Calculated properties

With GGA-PBE, we obtain for matlockite (PbFCl) (P4/nmm) (+1.5% biaxial strain in the (001) plane) a lowest ω_opt(Γ) (< 0 if imaginary) of 33.45 cm⁻¹, a relative permittivity εr (electronic contribution, averaged over directions) of 4.514, a static refractive index n(0) averaged over directions of 2.124 and a birefringence Δn (ne − no) of -0.101. Measurements on unstrained PbFCl (P4/nmm) find a refractive index of 2.15 (single crystal, at 420 nm). Calculations on barium disilicide (No. 191) with SevenNet-0 (machine-learned potential) yield a lowest ω_opt(Γ) (< 0 if imaginary) of -31.86 cm⁻¹. Calculations on Ga2O3 (R3m) (on the lattice of Al2O3) with GGA-PBEsol yield a lowest ω_opt(Γ) (< 0 if imaginary) of 136.4 cm⁻¹, a relative permittivity εr (electronic contribution, averaged over directions) of 3.962, a static refractive index n(0) averaged over directions of 1.991 and a birefringence Δn (ne − no) of -0.056. In the lab, unstrained Ga2O3 (C2/m) shows an electronic permittivity of 3.61 and a refractive index of 1.92 (at 589 nm). Calculations on a 2D form of ordered W0.5Mo0.5Se2 (+2% in-plane biaxial strain) with GGA-PBEsol yield a lowest ω_opt(Γ) (< 0 if imaginary) of 96.76 cm⁻¹. With GGA-PBE, we obtain for L12 MnPt3 (No. 221) a lowest ω_opt(Γ) (< 0 if imaginary) of 115.7 cm⁻¹. With MACE-MPA-0+D3(BJ) (machine-learned potential), we obtain for ordered Hg0.5Zn0.5Se (No. 156) ([11-20]–[1-100] shear strain: +3%) a lowest ω_opt(Γ) (< 0 if imaginary) of 25.91 cm⁻¹. With PET-MAD-S 1.6+D3(BJ) (machine-learned potential), we obtain for Hf2ZrSe6 (No. 162) (at 3 GPa) a lowest ω_opt(Γ) (< 0 if imaginary) of 59.91 cm⁻¹. With r²SCAN, we obtain for NaSr2SiI (No. 99) (+2% axial strain along [001] at fixed cross-section) a lowest ω_opt(Γ) (< 0 if imaginary) of 45.42 cm⁻¹. Calculations on InScN2 (P3m1) with LDA yield a lowest ω_opt(Γ) (< 0 if imaginary) of 124.4 cm⁻¹. With LDA, we obtain for zirconium ditelluride (No. 164) (ε_biax = +0.75% in the (0001) plane) a lowest ω_opt(Γ) (< 0 if imaginary) of 103.9 cm⁻¹. Calculations on rutile titania with GGA-PBEsol yield a lowest ω_opt(Γ) (< 0 if imaginary) of 89.35 cm⁻¹. With GGA-PBEsol, we obtain for InGa2N3 (No. 119) (+2% equibiaxial strain in (001), other strain components zero) a lowest ω_opt(Γ) (< 0 if imaginary) of 124.8 cm⁻¹. Calculations on KInTe2 (No. 140) with GGA-PBEsol yield a lowest ω_opt(Γ) (< 0 if imaginary) of 46.63 cm⁻¹. Calculations on Ba2SrTi3O9 (No. 65) with SevenNet-l3i5 (machine-learned potential) yield a lowest ω_opt(Γ) (< 0 if imaginary) of -204.2 cm⁻¹. Calculations on bismuth(III) sulfide (No. 166) (ε_biax = -1.5% in the (0001) plane) with optB88-vdW yield a lowest ω_opt(Γ) (< 0 if imaginary) of 42.67 cm⁻¹. Calculations on SnGe2Te3 (P3m1) with SevenNet-l3i5 (machine-learned potential) yield a lowest ω_opt(Γ) (< 0 if imaginary) of 40.22 cm⁻¹.